Calculated properties

When the LuCoIr₂B₂(110) surface (No. 65) (ISPIN = 1) is calculated with r²SCAN, the surface energy is 2.34 J/m².

We ran HSE on Sc₂O₂S (No. 194) and found that its computed band gap is 3.20 eV.

We ran GGA-PBEsol on Rh/Ni1/Co3/Ir2/Cu1 at −1.5% strain and found that its strain energy of magnet and cap is 1.90 J/m².

We ran r²SCAN on Ni12Ge3Si3C (Pm) (no spin) and found that its volume is 11.2 Å³ per atom.

We ran r2SCAN+rVV10 on LaLuTe₃ (No. 70) and found that its volume is 36.0 Å³ per atom.

We ran PBEsol on HfO2: the (−111) surface of monoclinic HfO2 with 2 F, 2 N, 1 O and 1 H added, structure 0f0db5 and found that its energy from the start is -8.61 eV.

We ran LDA on Er3Pt2 (P-3m1) (compare: mixture) (remark: 4f levels left out) and found that its volume in LDA is 22.34 Å³ per atom and its formation energy in LDA is -1.085 eV per atom.

We ran r2SCAN+rVV10 on InPb₃ (No. 221) and found that its volume is 29.4 Å³ per atom.

When BiSF (R-3m) is calculated with r2SCAN+rVV10, the net magnetic moment is 0.00 μB per atom.

We ran r²SCAN on NbCu2Si2 (I4/mmm) and found that its net magnetic moment is 0.00 μB per atom.

When Ba3As2 (Cmcm) is calculated with HSE, the computed band gap is 0.07 eV.

When the 3C-SiC NV⁻ colour centre with Ge in a side position, strain components of (−2, −2, 0)% and isotopic abundances of 2.24% ¹³C and 2% ²⁹Si is calculated with r2SCAN broken-symmetry total energies, the zero-spin state above the triplet is 0.20 eV.

We ran the study of doping limits (r2SCAN, against HSE06's band edges) on Cs₄GeO₄ (No. 2) and found that its n-type doping limit below the conduction-band bottom is 0.30 eV.

When Zr2Ir6Pt7Al5 (P4/mmm) is calculated with r²SCAN, the volume is 14.8 Å³ per atom.

When YAuSi (No. 186) is calculated with GGA-PBEsol, the formation energy is -0.91 eV per atom.

When zinc-blende BeTe is calculated with r2SCAN+rVV10, the density is 5.06 g/cm³, the energy above competing phases is -461 meV/atom and the cohesive energy is 3.66 eV/atom. Experiment gives it a density of 5.09 g/cm³ (zincblende, calculated (X-ray) density) and a cohesive energy of 661 kJ/mol, or 3.43 eV per atom (heats of formation).

When TlGaF6 (P312) is calculated with optB86b-vdW, the density is 6.08 g/cm³ and the energy above competing phases is 17 meV/atom.

We ran r2SCAN+rVV10 on full-Heusler Ru₂VGa and found that its computed band gap is 0.00 eV.

When the B2 RuGa(110) surface (No. 221) is calculated with r²SCAN, the surface energy is 1.89 J/m².

We ran r2SCAN+U on a neutral oxygen vacancy defect in Ag₂MnTeO₆ (No. 163) (O-rich limit) and found that its formation energy is 2.74 eV.

When TlGeSbO₆ (No. 149) is calculated with r2SCAN+rVV10, the density is 7.74 g/cm³ and the cohesive energy is 4.43 eV/atom.

We ran r²SCAN on Na2SrMgV2O8 (P-3m1) and found that its formation energy is -2.76 eV per atom.

When the Hf₂Se(0001) surface (No. 194) (alternative termination) is calculated with r2SCAN+rVV10, the surface energy is 2.11 J/m².

When half-Heusler ScRhTe is calculated with HSE, the computed band gap is 1.07 eV.

When the Tb₂Mg₃Ni₂(010) surface (No. 65) is calculated with RPBE, the adsorption energy of C by RPBE is 2.41 eV.

When MoS2, doped with 10^20.67 cm⁻³ Nb, grown at 1100 °C with anion share 0.9 is calculated with HSE06 defect energies with mass action, the log10 of the holes per cm³ is 20.67 and the supersaturation is -0.0127 eV.

We ran r²SCAN on W₇Mo₂Ge (No. 115) and found that its net magnetic moment is 0.00 μB per atom.

We ran RPBE on the ScPtZn(210) surface (No. 62) and found that its adsorption energy of H by RPBE is -0.20 eV.

When LaZrSi (I4/mmm) is calculated with r2SCAN+rVV10, the largest atomic moment is 0.46 μB, the magnetisation is 0.23 T, the size of the spin polarisation at Fermi level is 5 % and the lead of parallel spins over the best other order is 11 meV per magnetic atom.

We ran HSE on Rb₅TeCl₃ (No. 129) and found that its computed band gap is 2.96 eV.

We ran HSE on HfOSe (No. 129) and found that its computed band gap is 1.68 eV.

We ran r2SCAN+rVV10 on AgAlGeSe₄ (No. 82) and found that its net magnetic moment is 0.00 μB per atom.